Al on Hf's site next to Sn on Hf's site in monoclinic HfO2 (P21/c) (charge 0, spin 1/2, about C1 symmetry, nucleus: O with 1 Al at 2.11 Å, 1 Hf at 2.28 Å and 1 Sn at 2.28 Å, with the most spin) was studied in hybrid DFT (HSE06) (remark: a lower, rearranged state exists), where its principal ¹⁷O hyperfine value (smallest in size) equals 79.3 MHz, its principal ¹⁷O hyperfine value (middle in size) equals 80.2 MHz, its principal ¹⁷O hyperfine value (largest in size) equals -307 MHz and its core-polarization part of the isotropic ¹⁷O hyperfine coupling equals 111 MHz.